Calculated properties

With r²SCAN with HSE06 band edges, we obtain for Fe substituting for Zr in HfZrO4 (HZO) in P-1 (an ordered alloy) (remark: such peaks were too low in GaN; this method missed its lab check on levels) a luminescence peak if a centre of charge -2 captures a hole radiatively of 2.95 eV.